DFT-PBEsol gives monoclinic LuAlLa$_{2}$O$_{6}$ (space group No. 6) an average Al-site bond length (7 nearest neighbors) of 2.260 Å.
DFT-PBEsol gives trigonal Al$_{3}$In$_{3}$P$_{2}$As$_{4}$ (space group No. 156) (under biaxial strain of +1.5% in the (0001) plane, other dimensions fixed) an electron band mass of 0.05 mₑ.